IrAl (CsCl prototype), Σ3 (111)[1-10] symmetric tilt grain boundary, Mg on Ir site, solute coverage of one atom per 0.62 nm² by PBEsol (remark: not checked against measurements) → segregation energy from a substitutional site in bulk IrAl (negative if bound) (most stable site) -0.82 eV